Calculated properties

With DFT (PBE), we obtain for cubic Pt3Au [Pm-3m] (remark: doubtful) an alloy formation energy referenced to the Fm-3m phases of gold and platinum of 56.57 meV/atom.

Calculations on tetragonal PtAu [P4/mmm] with SCAN yield an alloy formation energy referenced to the Fm-3m phases of gold and platinum of 102.5 meV/atom.